Computed values

YCr0.25Mn0.75O3 [Pnma], substitutionally disordered alloy by r2SCAN+U → average first-neighbour Cr–O interatomic distance 2.00 Å, average first-neighbour Mn–O interatomic distance 2.02 Å
platinum monoboride (PtB) [P-3m1], (0001) facet, top layer Pt, then B by DFT-r2SCAN → specific surface energy 2.31 J m⁻²
Ce-Ni-Al compound CeNiAl4 [Cmcm], (001) facet, top layer a half layer of Al, then Al and CeNiAl by DFT-r2SCAN → outward shift δz of outer Al atoms with respect to mid-slab -0.41 Å
As4BeSi2Zn [I-4], beryllium vacancy defect, at the defect's most favorable μ limit by r2SCAN with HSE06 band edges → formation energy for E_F in the middle of the band gap 1.06 eV